Calculated properties

MgRh4In3 (#139) | MVS | density of states within about 0.4 eV of the Fermi level 0.241 states/eV per atom
LaIr2SnGe (Cmme) | mBEEF | density of states within about 0.4 eV of the Fermi level 0.544 states/eV per atom
CaAg2 (#74) | PBEsol | density of states within about 0.4 eV of the Fermi level 0.409 states/eV per atom
Ta2NbCN2 (#8) | MS-B86bl | density of states within about 0.4 eV of the Fermi level 0.407 states/eV per atom
Ca2Au2PSb (#156), Bi on the Sb site, 1 of 9 replaced | r²SCAN+SOC (remark: doubtful) | density of states within about 0.4 eV of the Fermi level 0.232 states/eV per atom
TiIrSi (Pnma), neutral Si vacancy, 24-atom cell | r2SCAN (remark: doubtful: the average over energy may be far from the value at the Fermi level itself, and can even change the other way) | density of states within about 0.4 eV of the Fermi level 0.559 states/eV per atom
Ti2WMoSe8 (#44) | r2SCAN | density of states within about 0.4 eV of the Fermi level 0.272 states/eV per atom
CaY2ZrP4 (#10), Ti on the Zr site, 1 of 4 replaced | PBEsol | density of states within about 0.4 eV of the Fermi level 0.189 states/eV per atom
NbO-type MoN | r²SCAN+SOC | density of states within about 0.4 eV of the Fermi level 0.352 states/eV per atom
IrRh (#166) | LDA | density of states within about 0.4 eV of the Fermi level 1.172 states/eV per atom
CuGe2P3 (#44), neutral O at an interstitial site, 30-site supercell | r2SCAN | density of states within about 0.4 eV of the Fermi level 0.082 states/eV per atom
Mg2Y3 (#123), neutral Y self-interstitial, 40-site supercell | LDA | density of states within about 0.4 eV of the Fermi level 1.207 states/eV per atom